DFT results

* (11-20) CrMoCN surface (P3m1), 5.6 Å thick layer: HSE06 mean density of states in a window of roughly ±0.2 eV centred on E_F 0.385 states/eV per atom
* (110) Mg3La4Y surface (P4/mmm), 10.9 Å thick layer: HSE06 mean density of states in a window of roughly ±0.2 eV centred on E_F 0.909 states/eV per atom
* (110) Mn4FePtNi4 surface (P4/m), 9.4 Å thick layer: HSE06 mean density of states in a window of roughly ±0.2 eV centred on E_F 0.191 states/eV per atom, spin polarisation near the Fermi level 8.12 %, largest single-site spin moment (m_max) 4.302 μ_B
* (010) YPt2In surface (P21/m), 6.5 Å thick layer: r2SCAN (remark: doubtful) mean density of states in a window of roughly ±0.2 eV centred on E_F 0.461 states/eV per atom
* (100) Co7Cu surface (Imm2), 3.7 Å thick layer: LDA mean density of states in a window of roughly ±0.2 eV centred on E_F 1.493 states/eV per atom, largest single-site spin moment (m_max) 1.921 μ_B
* (110) LaY3Ag2 surface (P4/mmm), 7.6 Å thick layer: PBEsol mean density of states in a window of roughly ±0.2 eV centred on E_F 1.258 states/eV per atom
* (101) Ti2Ni surface (I4/mcm), 13.2 Å thick layer: HSE06 mean density of states in a window of roughly ±0.2 eV centred on E_F 0.785 states/eV per atom
* (100) CaNiRuGe2 surface (I-4m2), 4.0 Å thick layer: vdW-DF3-opt2 mean density of states in a window of roughly ±0.2 eV centred on E_F 0.637 states/eV per atom
* Ti5Ru4Zn (P4/mmm), (101) surface, 9.0 Å film: HISS mean density of states in a window of roughly ±0.2 eV centred on E_F 0.290 states/eV per atom
* Al8Si (I4/mmm): PBEsol (remark: doubtful) mean density of states in a window of roughly ±0.2 eV centred on E_F 0.391 states/eV per atom
* (110) Ta3NbMo2 surface (P4/mmm), 4.5 Å thick layer: HSE06 mean density of states in a window of roughly ±0.2 eV centred on E_F 0.919 states/eV per atom
* Ag5Al (Cmmm): r2SCAN mean density of states in a window of roughly ±0.2 eV centred on E_F 0.283 states/eV per atom